{"formula": "unsupported 6-cation-layer ZrO2 (100) slab cleaved from the centrosymmetric orthorhombic Pbcn phase", "case": "indices based on a 5.0 × 5.6 × 5.2 Å unit cell, F substituted for 1 O per 29 Å² on each face, 2 F per O removed", "xc": "r2SCAN+rVV10", "remark": "not checked against measurements; the Pbcn crystal isn't quite a minimum", "surface stress along the 5.18 Å cell edge (tensile positive) [N/m]": 2.53, "surface stress perpendicular to the 5.18 Å cell edge (tensile positive) [N/m]": 7.18, "magnitude of the surface shear stress along the 5.18 Å cell edge [N/m]": 1.26}